Simulation summary

A H–N defect pair (Hᵢ–N_O) in wurtzite ZnO (charge +1, spin 1/2, about Cs symmetry, nucleus: Zn with 3 O at 1.89 to 1.91 Å, 1 H at 2.17 Å and 1 N at 2.30 Å, 2.3 Å from the atom with the most spin) was studied in DD-PBE0 on HSE06 geometries (remark: the isotropic part lacks core polarization), where its isotropic hyperfine coupling constant of ⁶⁷Zn equals -38.8 MHz and its axial component (A∥ − A_iso)/2 of the ⁶⁷Zn hyperfine tensor equals 6.38 MHz.